At the r²SCAN+rVV10 shifted to the HSE06 gap level, BaHfS3 [C2/m] shows a calculated E_onset − Eg of 0.05 eV, a direct-transition absorption onset at α = 10 × 10⁴ cm⁻¹ of 1.96 eV and a maximum theoretical PV efficiency for a 0.5-micrometer-thick absorber (direct absorption only) of 31.0 %.
At the r²SCAN shifted to the HSE06 gap level, BiMgO3 [P21/c] shows a calculated E_onset − Eg of 0.38 eV, a direct-transition absorption onset at α = 10 × 10⁴ cm⁻¹ of 2.74 eV, an α_dir(589 nm) of 0.00 per μm and a maximum theoretical PV efficiency for a 0.5-micrometer-thick absorber (direct absorption only) of 6.8 %.